* Cd(OH)(H2O)2–SeH in aqueous solution, reactant state, dash marks the bond to be attacked: B3LYP-D4/C-PCM distance between the central Cd and the leaving Se 2.551 Å